Simulation summary

| crystal | system | method | remark | onset of the O K-edge absorption (where the cross-section reaches 0.25 Mb) [eV] | centroid of the O K-edge absorption (over 528 to 548 eV) [eV] | peak energy of the O K-edge absorption (1st of 2 peaks) [eV] | peak energy of the O K-edge absorption (2nd of 2 peaks) [eV] |
|---|---|---|---|---|---|---|---|
| amorphous InGaZnO<sub>4</sub> quenched at 3 K/ps | O atom (neighbours Zn at 2.03 Å (which has 4 O), In at 2.14 Å (5 O), In at 2.16 Å (5 O), In at 2.20 Å (6 O)), defect-free, quenched sample 2, 1 eV broadening, energy scale calibrated to ZnO's measured peak | r²SCAN with half a core hole | such values missed their lab check; a learned potential made the glass | 531.75 | 538.46 | 533.5 | 538.8 |